formula, space group, case, measured, method, remark, result
ThOs2B2, Fddd, -, -, DFT-r2SCAN, -, lattice constant a 6.596 Å; lattice constant b 9.078 Å; lattice constant c 10.13 Å
NiSi(010) surface, "Pmmn, orthorhombic", thickness t = 9.9 Å, -, DFT-PBE, -, density of states within about 0.2 eV of the Fermi level 0.375 states/eV per atom
HfTiCN, "I-4m2, tetragonal", "Bi(Ti), 1 out of 8", -, DFT-r2SCAN, -, lattice constant a 4.500 Å; lattice constant c 9.037 Å; mean distance from the doped site to its 6 nearest neighbours 2.403 Å; change in volume per atom 3.725 %
Sn3HfO8, "C222, orthorhombic", "Vac(Sn)[0] (site 1 of 2), 36 atoms per supercell, pure elements as reference", -, DFT-r2SCAN, -, formation energy 13.00 eV
epsilon-GaTe, -, "isolated sheet, 2 ML", GaTe (C2/m): ionisation energy 4.95 eV, r2SCAN+rVV10, doubtful, ionization energy 5.04 eV
CdTeMoO6, P-421m, "sheet, 2 layers", -, r2SCAN+D3(BJ), -, mean distance to the nearest neighbour 1.860 Å; height between the outermost atoms 16.83 Å; mean spacing of the layers 9.051 Å
Cd2Na5As3, "I4/mmm, tetragonal", "Ba(Na) (11-fold site), doped with 20% barium", -, rev-vdW-DF2, -, density of states within about 0.4 eV of the Fermi level 0.266 states/eV per atom
diaspore (HAlO2), -, "(010) face, thickness t = 7.1 Å", "HAlO2 (boehmite, Cmcm): mean surface energy 0.5 J/m² (surface enthalpy)", MACE-MPA-0+D3(BJ) (machine-learned potential), -, surface energy 1.93 J/m2
InPd3(111) surface, "Pm-3m, cubic", thickness t = 6.8 Å, -, DFT (LDA), -, surface energy 1.50 J/m2
MoTaN2, "P-3m1, trigonal", "C(i)[0], 36-atom supercell", -, DFT-PBEsol, -, density of states within about 0.4 eV of the Fermi level 0.365 states/eV per atom
ZrB12(001) surface, "Fm-3m, cubic", thickness t = 7.4 Å, -, DFT (LDA), -, surface energy 4.22 J/m2
Mg3ZnSi4N8, P1, -, -, DFT-PBE, -, density 3.492 g/cm³; mean distance to the nearest neighbour 1.835 Å; lattice constant a 5.043 Å; lattice constant b 5.303 Å; lattice constant c 6.449 Å; mean distance from Mg to its 4 nearest neighbours 2.102 Å